Simulation summary

formula  system  functional  remark  result
layered hexagonal (flat-constrained) AlN anion-doped with O on 6.25% of anion sites and charge-compensated by vacancies on 2.08% of cation sites  clamped to the wurtzite phase's (0001) plane at 0% biaxial strain, Al47N45O3 cell  r²SCAN+rVV10  -  V per cation 18.26 Å^3; c/a 1.411; average in-plane stress (positive = tensile, negative = compressive) -33.5 GPa
Zr-doped wurtzite ZnO with Zr on 4.17% of cation sites and charge-compensating vacancies on 4.17% of cation sites  zero pressure, single Zn44Zr2O48 SQS realization, lowest switching path found with all atoms free to move independently, 48 f.u.  r²SCAN+rVV10  -  transition-state cell volume normalized per cation site 24.14 Å^3; c/a ratio at the saddle point 1.581; calculated VBM–CBM gap (at the transition state) 1.12 eV
layered hexagonal (held flat) GaN with Ca on 33.3% of the cation sites and Nb on 16.7% of the cation sites  stress-free, one quasi-random Ga24Ca16Nb8N48 cell  r²SCAN+rVV10  -  V per cation 26.40 Å^3; c/a 1.232
polar o-ZrO2 with 6.25% of the cations replaced by Nd and 1.56% of the O sites left vacant as compensation  (001) film, -2% biaxial strain, one Zr30Nd2O63 SQS, lowest-barrier unconstrained switching path found, 32 f.u.  r²SCAN+rVV10  4f levels left out  transition-state cell volume normalized per cation site 33.45 Å^3; calculated VBM–CBM gap (at the transition state) 4.00 eV